- ZrSiSe(001)/SrO(100) interface: r2SCAN+rVV10 closest atomic contact across the interface 3.25 Å, interface dipole potential 0.966 eV
- Aea2 Si2CN4(100) on R-3c IrF3(10-14): r2SCAN+rVV10 closest atomic contact across the interface 1.64 Å
- P6/mmm LaCu2(10-11) on Pmc21 AlInN2(010) [wurtzite (10-10)]: r2SCAN+rVV10 closest atomic contact across the interface 2.26 Å, interface dipole potential -1.11 eV
- HfW2(111)/CsICl2(01-12) interface: r2SCAN+rVV10 closest atomic contact across the interface 2.50 Å, interface dipole potential -1.97 eV
- Pd2Si(11-21)/Zn2PN3(100) interface: r2SCAN+rVV10 closest atomic contact across the interface 1.80 Å, interface dipole potential 1.18 eV
- Fm-3m ScAs(100) on P42/nmc Zn3P2(100), fit 2: r2SCAN+rVV10 closest atomic contact across the interface 2.43 Å, interface dipole potential -0.679 eV
- Ta2Se(001)/CuGaTe2(110) interface: r2SCAN+rVV10 closest atomic contact across the interface 3.49 Å, interface dipole potential -0.172 eV
- NbAs(103)/Ba3As2O8(01-12) interface: r2SCAN+rVV10 closest atomic contact across the interface 2.08 Å, interface dipole potential 1.53 eV
- Fm-3m NbN(100) on R-3m AgScO2(01-12): r2SCAN+rVV10 closest atomic contact across the interface 2.02 Å, interface dipole potential -0.966 eV
- Cmcm ScSi(010) on I-42d ZnGeAs2(110): r2SCAN+rVV10 closest atomic contact across the interface 2.61 Å, interface dipole potential -2.16 eV
- Ag(100)/Ba3TiS5(001) interface: r2SCAN+rVV10 closest atomic contact across the interface 2.65 Å, interface dipole potential 0.415 eV
- Fm-3m Ag(110) on Pnma SnSe(100): r2SCAN+rVV10 closest atomic contact across the interface 2.72 Å, interface dipole potential 0.286 eV
- Im-3m Ir3Ge7(110) on P212121 BaSiO3(001): r2SCAN+rVV10 closest atomic contact across the interface 1.94 Å, interface dipole potential 2.01 eV
- CuAl2(110)/BaMg2Sb2(0001) interface: r2SCAN+rVV10 closest atomic contact across the interface 2.77 Å, interface dipole potential 0.827 eV
- CdTe(110)/SrAl4O7(001) interface: r2SCAN+rVV10 closest atomic contact across the interface 2.17 Å, interface dipole potential -1.14 eV
- Fm-3m AgCl(100) on Fd-3m Si(100): r2SCAN+rVV10 closest atomic contact across the interface 2.48 Å, interface dipole potential 0.253 eV
- Cu(110)/AuI(001) interface, lattice match 2: r2SCAN+rVV10 closest atomic contact across the interface 2.65 Å, interface dipole potential 0.332 eV
- Mo2GaC(0001)/SiGe(110) interface: r2SCAN+rVV10 closest atomic contact across the interface 2.49 Å, interface dipole potential -0.00947 eV
- FeCo(110)/SiO2(100) (P41212) interface: r2SCAN+rVV10 closest atomic contact across the interface 1.96 Å
- TiSe2(0001)/CuSbS2(001) interface: r2SCAN+rVV10 closest atomic contact across the interface 3.27 Å, interface dipole potential 1.18 eV
- Ag(110)/Mg3P2(110) interface, lattice match 2: r2SCAN+rVV10 closest atomic contact across the interface 2.46 Å, interface dipole potential 0.218 eV
- Ta(110)/BeO2H2(001) interface, lattice match 3: r2SCAN+rVV10 closest atomic contact across the interface 1.98 Å, interface dipole potential 2.05 eV
- ZrB12(100)/Sr2Si(001) interface: r2SCAN+rVV10 closest atomic contact across the interface 2.11 Å, interface dipole potential 2.90 eV
- Ag(100)/SrTiO3(100) interface: r2SCAN+rVV10 closest atomic contact across the interface 2.43 Å, interface dipole potential 0.341 eV